Relaxed structures from a DFT study of these cases:
- Ti on Zn's site with added H near the interface of amorphous HfO2 on amorphous InGaZn4O7
- Ti on Zn's site near the interface of amorphous HfO2 on amorphous InGaZn4O7

They can include metastable forms and reference structures, such as a clean host or a free molecule. Learned potentials proposed many of the starting structures, and made any amorphous part.

A periodic cell (Ga11Hf40In11O157TiZn43, charge +2), relaxed in r2SCAN:
263
Lattice="11 0 0 0 11 0 0 0 26.5684" pbc="T T T"
O 4.385 8.587 0.124
O 10.902 7.131 0.583
O 2.926 6.481 0.659
In 1.535 2.524 0.834
O 9.709 9.519 0.892
O 6.746 8.98 0.953
Zn 0.17 10.798 1.064
Zn 7.318 7.125 1.153
O 6.159 5.557 1.317
Zn 5.878 1.808 1.481
O 1.315 4.476 1.485
Zn 2.865 8.375 1.474
O 1.855 9.965 1.528
O 5.168 10.988 1.529
In 7.975 10.525 1.606
O 10.887 1.599 1.997
Zn 4.41 6.016 1.988
Zn 3.325 0.062 2.174
Zn 10.148 7.955 2.224
O 7.812 1.473 2.269
O 2.651 1.874 2.474
O 5.402 3.266 2.616
Zn 5.534 9.169 2.576
Ga 9.317 2.381 2.748
O 8.912 4.147 2.674
Zn 6.937 4.383 2.708
O 8.408 7.263 2.812
O 4.245 7.804 2.881
Zn 1.468 5.171 3.246
O 3.448 5.43 3.635
O 7.061 9.981 3.612
Zn 0.99 1.845 3.71
O 0.11 6.505 3.667
In 3.742 3.223 3.778
O 10.254 9.174 3.943
O 4.011 10.563 4.008
In 9.055 5.712 4.15
Zn 5.792 0.226 4.455
O 9.961 1.883 4.494
O 1.722 3.524 4.458
Zn 8.197 8.684 4.489
O 7.107 4.875 4.637
Ga 3.636 7.06 4.619
O 2.192 8.344 4.572
Zn 10.131 10.951 4.724
Ga 0.408 7.95 4.789
O 1.287 0.311 5.089
O 5.033 2.059 5.071
Ga 2.741 10.026 5.159
Zn 6.377 3.362 5.495
O 8.28 7.194 5.711
O 5.055 7.396 5.742
Zn 1.06 4.683 5.947
O 10.059 4.957 5.898
Zn 9.569 3.056 6.105
Zn 6.536 6.152 6.094
O 8.9 10.417 6.132
O 2.389 6.085 6.312
O 6.003 10.83 6.446
Ga 1.194 1.35 6.647
O 0.092 7.925 6.593
Zn 4.685 1.306 6.813
O 7.782 2.408 6.768
O 0.455 2.985 6.942
O 5.402 4.532 6.902
Zn 5.325 8.96 6.871
O 3.291 9.496 6.87
Ga 7.684 0.493 6.987
O 2.855 1.147 7.434
In 9.491 6.554 7.368
Zn 10.194 9.554 7.351
Zn 3.752 5.309 7.49
Zn 1.996 7.624 7.59
O 0.157 0.258 7.723
O 7.686 5.505 8.035
In 6.643 3.644 8.428
Ga 2.667 10.446 8.438
O 5.247 2.057 8.54
O 6.309 8.32 8.477
Zn 0.666 3.895 8.726
O 7.672 0.24 8.809
O 10.813 5.647 8.791
O 9.395 8.394 8.756
O 2.641 4.113 8.872
O 3.54 6.891 8.913
O 1.497 9.057 8.854
Zn 3.328 2.324 9.214
Ga 0.236 0.899 9.455
O 4.249 10.32 9.49
Zn 5.791 0.544 9.601
In 6.745 6.453 9.634
Zn 4.575 8.388 9.708
O 10.729 2.589 9.813
O 2.044 0.731 9.88
In 7.694 9.32 9.86
O 5.389 4.857 10.083
In 10.922 8.929 10.256
O 7.417 3.051 10.434
In 3.301 5.45 10.43
O 10.034 10.902 10.384
Zn 8.275 1.268 10.525
Ga 10.409 5.94 10.54
O 8.524 6.104 10.87
O 6.118 7.93 11.002
O 4.082 2.028 11.096
O 0.718 7.161 11.157
O 6.815 10.929 11.195
Zn 5.619 3.286 11.344
O 8.999 8.826 11.507
In 3.387 10.936 11.457
Zn 8.48 4.238 11.592
O 10.479 4.506 11.711
Zn 10.757 2.552 11.758
O 3.8 8.913 11.775
O 1.326 9.727 11.813
O 2.264 4.415 11.991
Zn 2.645 2.553 12.279
O 3.671 6.576 12.281
Zn 9.432 10.552 12.303
O 9.132 1.516 12.399
Ti 2.13 8.107 12.398
Zn 8.328 7.33 12.511
Ga 5.113 7.75 12.633
O 1.011 1.648 12.926
Zn 0.694 5.206 13.075
Zn 6.374 10.898 13.095
O 5.23 3.881 13.183
O 4.388 0.327 13.374
O 6.623 6.933 13.422
O 8.303 4.071 13.53
Zn 3.566 4.933 13.451
Zn 1.024 10.681 13.617
O 1.39 6.912 13.719
Zn 6.586 5.003 13.924
O 9.561 6.603 13.88
O 6.741 1.664 14
Ga 8.474 2.274 14.009
O 10.23 9.873 13.956
O 2.326 9.112 14.055
O 2.978 2.752 14.269
O 7.272 9.606 14.278
Zn 10.754 8.004 14.362
O 0.021 4.099 14.603
O 4.677 8.164 14.572
Hf 4.914 2.219 14.69
Zn 4.028 10.101 14.91
Hf 1.104 2.407 14.981
O 3.107 5.524 15.202
O 9.684 1.577 15.292
Hf 9.359 5.156 15.275
O 1.372 0.452 15.428
Hf 2.617 7.487 15.456
Hf 6.669 7.818 15.453
Hf 8.858 10.256 15.475
O 7.356 5.829 15.566
O 5.07 3.753 16.041
O 4.744 0.757 16.078
O 0.746 7.947 16.108
O 8.584 8.326 16.135
O 8.2 3.671 16.155
O 7.624 0.524 16.488
O 1.827 3.194 16.728
O 3.131 9.182 16.683
O 10.335 9.965 16.827
O 5.957 9.21 16.907
Hf 3.328 4.635 17.006
O 9.827 5.99 17.033
O 5.625 6.705 16.952
Hf 1.391 10.274 17.078
Hf 8.745 2.088 17.293
Hf 6.622 4.777 17.317
O 3.045 6.657 17.476
Hf 5.88 0.157 17.624
Hf 10.251 7.916 17.551
Hf 4.586 8.062 17.994
O 10.217 3.542 18.102
O 1.913 0.776 18.183
O 7.243 2.979 18.335
O 10.194 1.05 18.355
O 4.802 4.493 18.441
Hf 0.865 2.404 18.578
O 7.681 5.881 18.712
O 0.734 9.083 18.685
O 4.682 10.001 18.879
O 7.502 0.412 18.957
O 8.892 8.656 18.955
O 2.233 4.055 19.109
O 5.113 1.61 19.18
Hf 9.507 5.131 19.206
O 0.145 6.565 19.187
Hf 9.279 10.654 19.613
O 5.55 7.514 19.744
Hf 4.174 3.379 20.043
Hf 7.154 2.079 20.324
Hf 7.622 7.717 20.257
O 8.587 3.671 20.422
Hf 1.577 5.607 20.356
Hf 4.349 0.098 20.507
O 0.549 2.128 20.551
O 2.639 7.452 20.636
Hf 1.178 8.918 20.585
O 2.406 10.462 20.665
O 8.912 1.167 20.88
O 10.799 4.694 20.89
O 8.875 6.429 20.983
O 10.806 10.39 21.028
O 3.291 1.823 21.063
O 5.846 3.511 21.096
O 8.253 9.562 21.242
O 3.401 4.887 21.296
O 6.117 0.594 21.423
Hf 4.639 7.409 21.648
Hf 9.896 2.785 21.666
O 4.692 9.485 21.791
Hf 1.569 0.922 21.884
O 10.949 7.906 22.04
O 6.66 7.998 22.132
O 1.312 5.828 22.45
O 5.676 5.904 22.585
Hf 10.033 5.966 22.612
O 7.788 2.578 22.681
Hf 6.551 10.056 22.668
O 1.586 3.059 22.901
Hf 9.888 9.863 22.872
O 10.801 1.13 23.011
Hf 6.462 4.105 23.014
O 1.488 9.645 22.957
Hf 2.811 4.498 23.239
O 10.195 3.969 23.315
O 3.543 7.372 23.36
O 8.162 5.487 23.49
Hf 1.499 7.636 23.516
O 8.256 10.871 23.544
O 4.563 3.458 23.642
O 2.54 0.859 23.697
O 8.864 8.193 23.718
Hf 7.041 7.124 24.099
O 5.696 0.621 24.232
O 10.897 6.719 24.545
O 6.048 8.935 24.477
Hf 0.389 2.481 24.576
Hf 7.692 1.475 24.666
O 10.723 9.7 24.766
Hf 4.072 1.833 24.882
O 2.388 5.705 24.851
O 7.12 3.557 25.008
Zn 9.041 4.134 25.018
Hf 1.827 10.423 24.954
O 9.465 2.078 25.193
O 5.558 6.091 25.214
O 2.106 8.426 25.298
O 2.337 2.952 25.461
Hf 3.876 7.147 25.472
Hf 9.805 8.127 25.693
O 3.626 0.012 25.816
O 10.909 4.122 25.814
O 8.116 7.078 25.911
O 0.835 0.894 26.018
Hf 5.535 10.165 26.108
O 7.27 0.35 26.303
Zn 5.867 4.394 26.311
O 5.041 2.604 26.429
Hf 1.05 5.664 26.454
